When Cs$_{2}$MgICl$_{3}$ (Immm, orthorhombic) is calculated with HSE06 (remark: doubtful: the cell and its end members may not have kept one structure), the energy of mixing from Cs2MgCl4 and Cs2MgI4 in the I4/mmm structure is 59.50 meV/atom.
When Cs$_{2}$MgI$_{2}$Cl$_{2}$ (I4/mmm, tetragonal) is calculated with r2SCAN+D3(BJ), the energy of mixing from Cs2MgCl4 and Cs2MgI4 in the I4/mmm structure is -18.43 meV/atom.